When α-vanadium pentoxide (Pmmn, orthorhombic) is calculated with DFT (LDA) (remark: doubtful: it includes the strain energy of another functional's geometry), the formation enthalpy is -2.6 eV/atom. Experimentally, it has a formation enthalpy of -1559 kJ/mol (298 K).

When Na<sub>3</sub>I<sub>2</sub>Br (P-6m2, hexagonal) is calculated with PBE+D3(BJ) (remark: doubtful: it includes the strain energy of another functional's geometry), the formation enthalpy is -1.7 eV/atom.

We ran rev-vdW-DF2 on a nanosheet of ordered TaS<sub>0.5</sub>Se<sub>1.5</sub> (Pm, monoclinic) (1-layer-thick film) (remark: doubtful: it includes the strain energy of another functional's geometry) and found that its formation enthalpy is -0.9 eV/atom.

We ran rVV10 on InAl2P3 (P3m1) and found that its formation enthalpy is 0.1 eV/atom.

When ordered GeS<sub>0.25</sub>Se<sub>0.75</sub> (Pmc2<sub>1</sub>, orthorhombic) is calculated with DFT (LDA), the formation enthalpy is -0.2 eV/atom.

When a nanosheet of vanadium(III) oxychloride (Pmmn, orthorhombic) (1-layer-thick film) is calculated with DFT (LDA) (remark: doubtful: it includes the strain energy of another functional's geometry), the formation enthalpy is -2.0 eV/atom.

When In<sub>3</sub>GaSbP<sub>3</sub> (Amm2, orthorhombic) is calculated with WC (remark: doubtful: it includes the strain energy of another functional's geometry), the formation enthalpy is -0.2 eV/atom.

When ordered Mg<sub>0.6</sub>Zn<sub>0.4</sub>O (I4/mmm, tetragonal) is calculated with DFT-PBE, the formation enthalpy is -2.1 eV/atom.

We ran DFT (LDA) on ScInAl<sub>2</sub>O<sub>6</sub> (R3, rhombohedral) and found that its formation enthalpy is -3.1 eV/atom.

We ran MACE-MPA-0+D3(BJ) (machine-learned potential) on H<sub>5</sub>P<sub>3</sub>O<sub>10</sub> (P-1, triclinic) and found that its formation enthalpy is -1.8 eV/atom.

When La<sub>2</sub>ScAlO<sub>6</sub> (R-3, rhombohedral) is calculated with vdW-DF-C09, the formation enthalpy is -3.8 eV/atom.

We ran DFT-r2SCAN on NaLiMgMn<sub>3</sub>O<sub>8</sub> (R3m, rhombohedral) (remark: doubtful: it includes the strain energy of another functional's geometry) and found that its formation enthalpy is -2.2 eV/atom.